Computed values

Q: What does r²SCAN+rVV10 give for the ligand transfer O* + SOCl2 → O-SOCl* + Cl*, which hands Cl to a top Sc atom (originally bonded to 5 O) on bare (111) facet of bixbyite-structured Sc2O3 (lateral cell area of 1.67 nm²)?
A: The interatomic Cl-Sc distance in the activated complex (bond made by the reaction) is 2.46 angstrom, the interatomic S-O distance in the activated complex (bond made by the reaction) is 1.65 angstrom, the S-Cl separation at the saddle point (bond broken in the reaction) is 2.78 angstrom and the lower bound on the magnitude of the transition-state imaginary frequency is 207 cm⁻¹.